Simulation summary

Formula	Space group	Case	Functional	Result
Mg6B2N	P-6m2	spin-orbit: if heavy	r2SCAN	logarithmic average phonon frequency ω_log in r2SCAN, including any spin-orbit correction 40.8 meV; clean-limit λ_L (r2SCAN, SOC-corrected where applicable) 62 nm; coherence length ξ of the defect-free superconductor from r2SCAN, with any correction for spin-orbit interaction 89 nm; relative width of the superconducting gap distribution on the Fermi surface in r2SCAN, with any spin-orbit coupling correction 373 %; product λ⟨ω²⟩ of EPC constant and mean square phonon frequency in r2SCAN, with any SOC correction 1462 meV²
Sc3C2O	P-3m1	spin-orbit: if heavy	r2SCAN	logarithmic average phonon frequency ω_log in r2SCAN, including any spin-orbit correction 40.0 meV; product λ⟨ω²⟩ of EPC constant and mean square phonon frequency in r2SCAN, with any SOC correction 669 meV²; superconducting thermodynamic critical field B_c at T = 0 K 0 mT
ordered Zr0.5Ti0.5N	R-3m	spin-orbit: if heavy	r2SCAN	logarithmic average phonon frequency ω_log in r2SCAN, including any spin-orbit correction 29.8 meV; clean-limit London penetration depth 36 nm; coherence length ξ of the defect-free superconductor from r2SCAN, with any correction for spin-orbit interaction 45 nm; relative width of the superconducting gap distribution on the Fermi surface in r2SCAN, with any spin-orbit coupling correction 37 %; product λ⟨ω²⟩ of EPC constant and mean square phonon frequency in r2SCAN, with any SOC correction 1174 meV²
β-SrSi2	-	spin-orbit: if heavy	r2SCAN	logarithmic average phonon frequency ω_log in r2SCAN, including any spin-orbit correction 21.0 meV; clean-limit λ_L (r2SCAN, SOC-corrected where applicable) 64 nm; coherence length ξ of the defect-free superconductor from r2SCAN, with any correction for spin-orbit interaction 1917 nm; product λ⟨ω²⟩ of EPC constant and mean square phonon frequency in r2SCAN, with any SOC correction 265 meV²
BaGe	Cmcm	spin-orbit: if heavy	r2SCAN	logarithmic average phonon frequency ω_log in r2SCAN, including any spin-orbit correction 9.9 meV; product λ⟨ω²⟩ of EPC constant and mean square phonon frequency in r2SCAN, with any SOC correction 29 meV²
ZrNbN	P4/nmm	spin-orbit: if heavy	r2SCAN	logarithmic average phonon frequency ω_log in r2SCAN, including any spin-orbit correction 19.3 meV; clean-limit λ_L (r2SCAN, SOC-corrected where applicable) 54 nm; coherence length ξ of the defect-free superconductor from r2SCAN, with any correction for spin-orbit interaction 42 nm; relative width of the superconducting gap distribution on the Fermi surface in r2SCAN, with any spin-orbit coupling correction 48 %; product λ⟨ω²⟩ of EPC constant and mean square phonon frequency in r2SCAN, with any SOC correction 566 meV²
K3La2AsS2	R-3m	spin-orbit: if heavy	r2SCAN	logarithmic average phonon frequency ω_log in r2SCAN, including any spin-orbit correction 13.2 meV; product λ⟨ω²⟩ of EPC constant and mean square phonon frequency 47 meV²
LiMgB4	P6/mmm	spin-orbit: if heavy	r2SCAN	logarithmic average phonon frequency ω_log in r2SCAN, including any spin-orbit correction 59.4 meV; clean-limit λ_L (r2SCAN, SOC-corrected where applicable) 37 nm; coherence length ξ of the defect-free superconductor from r2SCAN, with any correction for spin-orbit interaction 36 nm; relative width of the superconducting gap distribution on the Fermi surface in r2SCAN, with any spin-orbit coupling correction 146 %; product λ⟨ω²⟩ of EPC constant and mean square phonon frequency in r2SCAN, with any SOC correction 3174 meV²